DFT results

compound & symmetry & system & method & remark & result \\
\hline
amorphous Ga-Zn-O with Ga:Zn = 1:1 & - & O atom (bonded to 1 Ga and 2 Zn at 1.82 to 1.95 Å) (the lower in coupling of 2 such), no defects, quench #6 & LAK on r2SCAN geometries & such values missed their lab check; a learned potential made the glass & quadrupole coupling C_Q of ¹⁷O 5.21 MHz \\
gas-phase insertion Pt(MeCp)(CH3)3 + SiHCl → Pt(SiHClCH3)(MeCp)(CH3)2 & - & - & PW6B95-D3(BJ)//ωB97X-D3(BJ) & the same calculation in ωB97M-V missed its lab check on transition metals' reaction enthalpies & reaction enthalpy at 298 K -334.0 kJ/mol \\
grain-boundary Re in fcc Cu, S11 (113)[1$\bar{1}$0] symmetric tilt boundary & - & solute coverage of one atom per 0.85 nm² & r²SCAN & not checked against measurements & free-surface segregation energy from a substitutional site in bulk Cu (negative if bound) (solute left where the cleavage finds it) 1.07 eV \\
clean Ru(0001) & - & band of the rock of CH2 bonded to C and two Ru (mixed with the twist of CH2 bonded to C and two Ru; wag of CH2 bonded to C and two Ru; the 2nd highest in wavenumber of 3 such; one mode per cell) at the reacting site after the step Et* → CH2=CH2* + H* (earlier: Et is adsorbed alone), cell area 1.0 nm² & r2SCAN+rVV10 & the product may have lower forms & share of the named motion in the band 58 % \\
aminated monoclinic-phase HfO$_2$(001) surface with 3.8 nm⁻² bridging NH$_2$ plus 3.8 nm⁻² bridging OH & - & band of the symmetric Si-C stretch of CH3 bonded to Si (one mode per cell) at the reacting site after the step N-H* + SiMe3(NMe2) → N-SiMe3* + HNMe2, cell area 1.1 nm² & r2SCAN+rVV10 & such values missed their lab check in r2SCAN+rVV10; the product may have lower forms & harmonic wavenumber 619 cm-1; harmonic wavenumber with D in place of H 547 cm-1 \\
cubic strontium titanium oxide & Pm$\bar{3}$m & Au-for-Ti substitution & HSE06 & - & distance from the Au atom to its nearest neighbour, O (charge +1) 1.96 Å; displacement of the Au atom from the lattice site (charge +1) 0.00 Å; distance from the Au atom to its nearest neighbour, O (charge -1) 1.98 Å; displacement of the Au atom from the lattice site (charge -1) 0.01 Å; distance from the Au atom to its nearest neighbour, O (charge -3) 1.97 Å; displacement of the Au atom from the lattice site (charge -3) 0.99 Å \\
(Ca, Zr) co-substituted perovskite SrTiO$_3$ (1 Ca on Sr sites and 1 Zr on Ti sites per 8 formula units) & - & one SQS supercell relaxed to zero stress, P1 symmetry, pseudocubic a ≤ b ≤ c & LDA & the same calculation in PBEsol on the r2SCAN+rVV10 structure missed its lab check & optical permittivity along a 5.92; optical permittivity along b 5.99; optical permittivity along c 5.87 \\
cassiterite (stannic oxide) & - & N-for-O substitution neighboring a Zn-for-Sn substitution, charge +3, C1 symmetry, atom: the defect's N, with 2 O as neighbours & r²SCAN & - & on-site force constant (stiffest axis, with all other atoms held) 49.0 eV/Å²; on-site force constant (middle axis, with all other atoms held) 46.2 eV/Å²; on-site force constant (softest axis, with all other atoms held) 5.64 eV/Å² \\